Simulation summary

[transition-state theory on r2SCAN+rVV10] a-InGaZnO4 (6.9 OH/nm²), HfCl4 adsorbed on a full inhibitor layer of aniline (bound by aniline + OH* → C6H6N* + H2O; 4.3 per nm²), surface cell area 1.16 nm², p = 10 Pa (remark: not checked against measurements; one patch of a glass that a learned potential made; the slab has a lower form; with estimated vibrations): base-10 logarithm of the equilibrium fractional coverage of the intact adsorbate at 250 °C, without reactions = -8.0